Computed values

According to hybrid DFT (HSE06), Li₂BaSiSTe₂Se in Cm (remark: doubtful: it includes the strain energy of another functional's geometry) has a heat of formation of -1.22 eV/atom. At the DFT (r2SCAN) level, V_Ge (q = 0) in tin cobalt germanide SnCo₃Ge₂ in P6/mmm (36 atoms/cell) shows an average outward breathing displacement of the defect's nearest neighbours of 0.033 angstrom and a maximum displacement of a host atom from its unrelaxed position of 0.106 angstrom. According to AM05, the hafnium zirconium aluminum nitride Hf₂ZrAlN in Cmc2₁ (remark: doubtful: it includes the strain energy of another functional's geometry) has a heat of formation of -1.02 eV/atom. According to DFT (r2SCAN), an intermetallic Zr₈Au(100) slab in I4/mmm (9.6 Å thin film) has a γ_surf of 1.81 J m⁻².